We ran SevenNet-0 (machine-learned potential) on BaSr5S2Te2Se2 (Pm) and found that its S-wave velocity of the polycrystalline material is 2.151 km/s and its elastic-constant Debye temperature T_D is 221.2 K.

When CsRbAuP (Ama2) is calculated with GGA-PBEsol, the S-wave velocity of the polycrystalline material is 1.100 km/s and the elastic-constant Debye temperature T_D is 116.0 K.